1. F-terminated β-Ga₂O₃(010) (11.6 F/nm²), ligand transfer F* + NbCl5 → Cl* + NbFCl4, which hands Cl to a top Ga atom (originally bonded to 3 F and 2 O), 1.37 nm² supercell: transition-state theory on HSE06-D3(BJ)//r²SCAN+rVV10 (remark: r2SCAN+rVV10 missed its lab check on barriers; a higher saddle may lie on the way; a lower path may exist; the products lie above the transition state; the surface is metastable, as it has a lower form) lg(k/s⁻¹) at 150 °C, reactant already adsorbed 5.9, lg(k/s⁻¹) at 250 °C, reactant already adsorbed 7.1, lg(k/s⁻¹) at 350 °C, reactant already adsorbed 8.0
2. amorphous In-Ga-Zn oxide (In:Ga:Zn = 1:4:1), interstitial H (charge 0; as a hydroxyl; nearest metals Ga at 2.1 Å, Ga at 2.4 Å, Zn at 2.4 Å, Ga at 2.6 Å and Ga at 3.3 Å): HSE06 on r²SCAN geometries (remark: not checked against measurements; a learned potential made the glass; it may ionize in a larger cell; this form is never the stable one in HSE06) standard deviation of the complete electron paramagnetic resonance line shape from hyperfine coupling to indium, gallium and hydrogen nuclei 86.6 mT, overall ESR hyperfine broadening from In, Ga and H nuclei (standard deviation σ, single dominant nucleus excluded) 6.3 mT, effective fraction of the ~170-atom cell over which the spin is delocalised (participation ratio) 0.028